r2SCAN meta-GGA run on Sr4NiCo2O9 (#44) finished: net moment = 0.00 μB/atom